## delafossite AgScO2
HSE06 with spin-orbit coupling where it matters, at 300 K results
HSE06 electron DOS mass: 0.77 m_e